{"compound": "near-interface oxygen vacancy in a-ZrO₂/a-SiO₂", "system": "mixed Si/Zr coordination (1 Si, 2 Zr), 0.6 Å inside a-ZrO₂ from interface 2, EF at the top of the a-ZrO₂ valence band, μ set by molecular O₂", "method": "HISS", "remark": "one site in one model; includes a wider rearrangement of the stack; not checked against measurements", "E^f (q = 0) [eV]": 6.55, "E^f (q = -2) [eV]": 17.67}